heavily doped CdTe (F-43m) with 3.12% substitution of Cd by Na ([Na] = 4.5×10²⁰ cm⁻³) (periodic array of neutral dopants, at the undoped r2SCAN+rVV10 lattice, no spin-orbit coupling) was studied in TASK on r2SCAN geometries (remark: the same calculation in HSE06 missed its lab check), where its BM shift (undoped host, RBA, same hole density p) equals 0.241 eV, its optical effective mass m*_opt (undoped host, rigid bands, same hole concentration) equals 0.619 m0 and its unscreened intraband plasma energy ħω_p of the dopant-free host with the Fermi level rigidly shifted to the same hole density equals 1.00 eV.

The band of the O-H stretch of OH bonded to two Hf (one mode per cell) at the reacting site after the step O-MoF5* + H2O → O-MoF4(OH)* + HF (earlier: MoF6 binds at O-H and loses F as HF) on hydroxylated monoclinic HfO₂(-111) with terminal and bridging OH densities of 2.3 and 2.3 nm⁻² respectively (1.3 nm² cell) was studied in r2SCAN+rVV10 (remark: not checked against measurements; other bonds also changed, which the equation doesn't show; the product may have lower forms), where its infrared intensity per cell for polarization perpendicular to the surface equals 20 km/mol.

The etch step (*Si)3SiCl + H2O(g) → (*Si)2SiCl(OH) + *SiH (H2O breaking the Si-Si back bond) on Cl-Si(111) surface with each top Si atom singly terminated (1.15 nm² cell) was studied in r2SCAN+rVV10, where its change in outward dipole moment per cell from the initial surface to the adsorbed products equals 0.12 e Å.

a single interstitial Rh atom in a-MgAl₂O₄ (Fermi level at mid-gap) was studied in HSE06 on r2SCAN geometries (remark: not checked against measurements; a learned potential made the glass), where its minimum-energy charge state q equals 1 e.

the gas-phase ligand exchange Rh(EtCp)(CO)2 + AlCl3 → RhCl(CO)2 + Al(EtCp)Cl2 was studied in transition-state theory with Eckart tunneling on ωB97M-V//ωB97X-D3(BJ) (remark: not checked against measurements; in ωB97M-V at 300 °C it's limited by the products' separation, so only an upper bound), where its log10 of the reaction efficiency k/k_coll at 100 °C in the high-pressure limit equals -19.4, its log10 of the reaction efficiency k/k_coll at 200 °C in the high-pressure limit equals -15.1, its log10 of the reaction efficiency k/k_coll at 300 °C in the high-pressure limit equals -12.3 and its log10 of the reaction efficiency k/k_coll at 400 °C in the high-pressure limit equals -10.3.

Within HSE06, an O atom (bonded to 2 Si at 1.59 to 1.60 Å with an angle of 138°; 4.8 Å from the defect's centre; 5.1 Å into the amorphous SiO2 from the interface at the Si face (0001) of 4H-SiC) at an O vacancy (charge 0; 2.3 Å into the amorphous SiO2 from the interface at the C face (000-1) of 4H-SiC) in a stack of nitrided SiO2 on the polar faces of 4H-SiC (remark: one small model of the interface) is found to have a net charge on O from ground-state IAO population analysis of -0.93 e.

Nb on Mo's site beside Cl on S's site in free-standing monolayer 2H-MoS2 was studied in HSE06, where its favoured charge state q for E_F in the middle of the gap equals 0.00 e and its sole stable charge state equals 0.00 e.

Within DD-r2SCAN, Al on Ga's site next to interstitial F in InGaZnO4 (space group P2/m) (with its cations ordered, net spin 2 μB at charge +1 and 1 μB at charge 0) (remark: the same atoms are lower as another defect; from an extrapolated curve; such values missed their lab check) is found to have a lattice relaxation energy in charge state +1, starting from the relaxed structure of charge state 0 of 1.24 eV and a S (q = +1, from the q = 0 geometry) of 41.

Within HSE06 on r2SCAN geometries, an O atom (bonded to 2 Ga and 1 Zn; 1.87 Å from the defect) at interstitial H (charge -1; as a hydroxyl; nearest metals Ga at 2.3 Å, Zn at 2.4 Å, Ga at 2.6 Å, Ga at 2.7 Å and Zn at 2.8 Å) in amorphous gallium-zinc oxide (1:2 Ga:Zn) (remark: such values missed their lab check; a learned potential made the glass; it may ionize in a larger cell; metals trap two of the electrons, and in HSE06 such forms are almost never as stable as charge +1) is found to have a ¹⁷O QCC (C_Q) of 5.71 MHz.

Within r2SCAN+rVV10 with HSE06 band edges, an iodine-for-selenium substitution (ISe) in ordered Mg₀.₅Zn₀.₅Se (space group P-4m2) (an ordered alloy, with the pure elements as reservoirs) (remark: not converged with the cell's size; not checked against measurements) is found to have a defect formation energy with E_F halfway between the VBM and CBM of 0.72 eV and a favored charge state for the Fermi level at the gap center of 1 e.

Within r2SCAN+rVV10, a free-standing (100) film of 6 cation layers cut from β (C2/m) Ga2O3 (indexed on a 12.2 × 3.0 × 5.8 Å cell, 2×1 cell, bare, doped with 2 Mg for Ga and 1 O vacancy per 35 Å² cell, dopants in the middle layers) (remark: not checked against measurements) is found to have a layer-resolved mean bond-vector change on doping, cation layer 1 from either surface, face-averaged of 0.01 Å, a layer-resolved mean bond-vector change on doping, cation layer 2 from either surface, face-averaged of 0.04 Å and a layer-resolved mean bond-vector change on doping, cation layer 3 from either surface, face-averaged of 0.38 Å.

the gas-phase ligand exchange via proton transfer IrCl₃ + (CH₃)₂NNH₂ → Ir(CH₃N(CH₃)NH)Cl₂ + HCl was studied in ωB97X-D3(BJ), where its length of the newly formed Ir–N bond in the first product equals 1.92 Å, its Mayer bond order of the new Ir-N bond in the first product equals 1.55, its Hirshfeld partial charge on the Ir atom of the first product equals 0.18 e, its H-Cl distance (new bond, second product) equals 1.28 Å and its H–Cl Mayer bond order in the second product (new bond) equals 0.99.

Within LAK on r2SCAN geometries, a Zn atom (neighbours O at 1.92, 2.03 and 2.07 Å; H at 1.60 Å; nearest metal Zn at 2.56 Å; 1.6 Å from the defect) at interstitial H (charge -1; as H on metal; nearest metals Zn at 1.6 Å, Zn at 1.8 Å, Ga at 2.9 Å, Zn at 3.2 Å and Zn at 3.3 Å) in amorphous gallium-zinc oxide (1:1 Ga:Zn) (remark: such values missed their lab check; a learned potential made the glass; usually not the lowest form at this charge) is found to have a ⁶⁷Zn quadrupole coupling constant (C_Q) of -23.9 MHz and an EFG tensor asymmetry of 0.39.

a single Sb adatom at an A step (with a square microfacet) of Rh(111) was studied in transition-state theory on PBEsol (remark: the same calculation in r2SCAN+rVV10 missed its lab check on barriers), where its per-path rate constant for hopping along the foot of the step at 25 °C equals 860 s⁻¹, its per-path rate constant for hopping along the foot of the step at 100 °C equals 71000 s⁻¹, its per-path rate constant for hopping along the foot of the step at 250 °C equals 1.1e+07 s⁻¹ and its per-path rate constant for hopping along the foot of the step at 400 °C equals 1.7e+08 s⁻¹.

gaseous Ru(allyl)(cod) (name: (allyl)(1,5-cyclooctadiene)ruthenium) was studied in binary-encounter-Bethe (BEB) theory on G0W0 levels//ωB97X-D3(BJ) (remark: not checked against measurements), where its electron-impact ionization rate constant (Maxwellian EEDF, T_e = 2 eV) equals 2.4e-15 m³/s, its electron-impact ionization rate constant (Maxwellian EEDF, T_e = 3 eV) equals 1.4e-14 m³/s, its electron-impact ionization rate constant (Maxwellian EEDF, T_e = 5 eV) equals 7e-14 m³/s and its electron-impact ionization rate constant (Maxwellian EEDF, T_e = 10 eV) equals 3.1e-13 m³/s.

MoO₂I₂* → MoOI₂* + O* on Mo(321) precovered with 10.8 H/nm² (1.11 nm² cell) was studied in rev-vdW-DF2 (remark: this method missed its lab check on clean surfaces' barriers; the layer rearranges into a higher form than its reference, and a lower one may exist), where its saddle-point energy with respect to the gaseous reactant equals -4.72 eV and its difference in gas-referenced transition-state energy between the covered and clean surfaces (covered − clean) equals 2.15 eV.

Within ωB97M-V/C-PCM//B3LYP-D4 with no outer waters, the aqueous equilibrium [NbO(H2PO4)(OH)2(H2O)2] + H3PO4 ⇌ [NbO(H2PO4)2(OH)(H2O)2] + H2O (ligand, in any protonation state: phosphate) (remark: not checked against measurements, and ωB97M-V/SMD's mean absolute error on binding constants is 9.3 log units) is found to have a decimal logarithm of the equilibrium constant K at 25 °C of 6.9.

An O atom (bonded to 2 In and 2 Ga; to 1 In and 2 Ga without the defect; 3.05 Å from the defect) at an O vacancy with one H 3.0 Å away (charge -1; as H on metal; the missing O was bonded to 2 Ga and 1 Zn; the metals nearest to the vacant site are Zn at 1.8 Å, In at 2.0 Å, In at 2.5 Å, Ga at 3.3 Å and Ga at 3.5 Å) in amorphous multicomponent oxide with In, Ga and Zn cations in a mole ratio of 2:3:1 was studied in LAK on r2SCAN geometries (remark: such values missed their lab check; a learned potential made the glass; metals trap two of the electrons, and in HSE06 such forms are almost never as stable as charge +1; includes a lasting rearrangement of the glass), where its ¹⁷O QCC (C_Q) equals -2.42 MHz.

Within PBEsol on HSE06 geometries, Co on Ga's site in zinc-blende GaAs (space group F-43m) (charge -1, spin 3/2, about Td symmetry, nucleus: Co with 4 As at 2.42 Å, part of the defect and with the most spin) (remark: not checked against measurements) is found to have a quadrupolar coupling constant C_Q of ⁵⁹Co of 0.00 MHz.

A C atom (in C6H18HfN3; bonded to 3 H and N; one of 6 alike) of the adsorbed product of the step Hf(NMe2)4 → Hf(NMe2)3* + NMe2* on W(110) (clean surface) (coverage 0.88 per nm²) was studied in RPBE ΔSCF on r2SCAN+rVV10 geometries (remark: not checked against measurements; the product may have lower forms), where its core-level C 1s binding-energy shift (relative to C bonded to 3 H and N in gaseous Hf(NMe2)4, a mean over 8 such atoms, after adding the adsorbate-free surface's work function) equals -0.70 eV.

A germanium-for-titanium substitution (GeTi) in anatase TiO₂ (net spin 1 μB at charge +1 and 0 μB at charge 0) was studied in HISS (remark: such values missed their lab check), where its effective phonon frequency ħΩ for charge state +1 in the +1/0 configuration coordinate diagram equals 41 meV, its lattice relaxation energy in charge state 0, starting from the relaxed structure of charge state +1 equals 1.69 eV, its S (q = 0, from the q = +1 geometry) equals 33, its effective phonon frequency ħΩ for charge state 0 in the +1/0 configuration coordinate diagram equals 47 meV and its full width at half maximum of the emission band at 0 K for electron capture at charge +1 equals 0.67 eV.

A hafnium-for-lead substitution (HfPb) in lead zirconium oxide (PbZrO₃) (space group Pbam) (on the 4g site with 4 O neighbours at a mean 2.50 Å) was studied in r2SCAN with HSE06 band edges (remark: spin-orbit coupling matters here, and is left out; less sure for a partly filled d or f shell; the host's gap is unsure), where its charge-state transition level (0/2+) referenced to the VBM equals 3.24 eV and its charge-state transition level (0/2+) under the CBM equals 0.62 eV.

the gas-phase ion-pair formation e⁻ + GaCl2(NEtMe) → GaCl2⁻ + NEtMe⁺ (rearranged) + e⁻ was studied in CCSD(T)//ωB97X-D3(BJ) (remark: not checked against measurements), where its minimum energy thermochemically required for the reaction at 0 K equals 5.44 eV.

A complex of a gallium-for-aluminum substitution and a magnesium-for-aluminum substitution (GaAl–MgAl) in corundum (Al₂O₃) (charge 0, spin 1/2, about C1 symmetry, nucleus: O with 3 Al at 1.87 to 2.01 Å and 1 Ga at 1.89 Å, 2.85 Å from the atom with the most spin) was studied in HSE06, where its smallest-magnitude principal value of the ¹⁷O hyperfine tensor equals 4.18 MHz, its principal component of A(¹⁷O) with the second-largest magnitude equals 4.37 MHz, its principal component of A(¹⁷O) with the largest absolute value equals -9.20 MHz and its core spin-polarisation contribution to A_iso(¹⁷O) equals 3.50 MHz.

An yttrium-for-calcium substitution (YCa) in calcium fluoride (CaF₂) (space group Fm-3m) (net spin 1 μB at charge 0 and 0 μB at charge -1, in a metastable form at charge 0) was studied in HISS (remark: one charge is never the lowest (negative U); such values missed their lab check), where its lattice relaxation energy in charge state 0, starting from the relaxed structure of charge state -1 equals 1.46 eV, its S (q = 0, from the q = -1 geometry) equals 38, its effective phonon frequency ħΩ for charge state 0 in the 0/-1 configuration coordinate diagram equals 31 meV, its lattice relaxation energy in charge state -1, starting from the relaxed structure of charge state 0 equals 1.41 eV, its S (q = -1, from the q = 0 geometry) equals 36 and its effective phonon frequency ħΩ for charge state -1 in the 0/-1 configuration coordinate diagram equals 33 meV.

Within transition-state theory on PBEsol with r2SCAN+rVV10's prefactor, a single Mg adatom on the Al(110) surface (remark: the same calculation in r2SCAN+rVV10 missed its lab check on barriers) is found to have a single-path hopping rate in the most favourable direction at 25 °C of 3.5e+07 s⁻¹, a single-path hopping rate in the most favourable direction at 100 °C of 3.6e+08 s⁻¹, a single-path hopping rate in the most favourable direction at 250 °C of 5.1e+09 s⁻¹ and a single-path hopping rate in the most favourable direction at 400 °C of 2.2e+10 s⁻¹.

A surface Si atom (bonded to 3 C, and to O of the adsorbate; level with the adsorbate-free surface's top heavy atom; one of 2 alike) beside reacted acetic acid (split into C2H3O2 (on C and Si) and H (on C)) on 4H-SiC (11-20), clean (coverage 0.93 per nm²) was studied in r2SCAN+rVV10 (remark: other products may be lower), where its length of the shortest silicon–carbon bond equals 1.82 Å, its largest bond length d(Si–C) equals 1.92 Å and its length of the Si-O bond to the adsorbed species equals 1.68 Å.

Within r2SCAN+rVV10//rev-vdW-DF2, Ir(hfac)(CO)2 adsorbed on Ir(111) precovered with 23.0 B per nm² (1.61 nm² cell, hfac: hexafluoroacetylacetonate) (remark: the same calculation in rev-vdW-DF2 missed its lab check on clean surfaces; the surface itself rearranges; the layer rearranges into a higher form than its reference, and a lower one may exist; the layer has a lower arrangement that the search missed; the search may have missed a lower arrangement of the layer) is found to have an adsorption energy E_ads (negative = bound) of -4.19 eV and a change in adsorption energy relative to the clean surface (positive = weaker binding) of -0.57 eV.

Within DD-PBE0 on r2SCAN geometries, a single interstitial Ni atom in a-La₂Hf₂O₇ (charge 0, mean over cells' lowest sites) (remark: not checked against measurements; a learned potential made the glass) is found to have a solution energy with a gas-phase Ni atom as reference of -1.96 eV.

Within r2SCAN, a chromium-for-silicon substitution (CrSi) in ruthenium silicide (RuSi) (space group Pm-3m) (remark: not checked against measurements) is found to have a defect formation energy of dissolved Cr, chemical potentials fixed by bulk Cr and bulk Si of 0.56 eV.

gaseous ZnMe(OH) (name: hydroxo(methyl)zinc) was studied in binary-encounter-Bethe (BEB) theory on Hartree-Fock orbitals with an ωB97M-V threshold (remark: this method missed its lab check), where its maximum of the total ionization cross section σ_ion(E) for electron collisions equals 7.49 Å².

Within r2SCAN-D4//ωB97X-D3(BJ), the vapor-phase conversion of Ga(C₂H₅)₃ and SiCl(CH₃)₃ into Ga(C₂H₅)₂Cl and Si(CH₂CH₃)(CH₃)₃ by exchange of ligands (remark: not checked against measurements) is found to have an enthalpy change from reactants to products at 298 K of -44.8 kJ/mol.